Crystal & Symmetry & System & Functional & Remark & ΔHf [eV/atom] \\
\hline
TaS2H & No. 160 & freestanding sheet, 1 monolayer & SCAN & doubtful: it includes the strain energy of another functional's geometry & -1.0 \\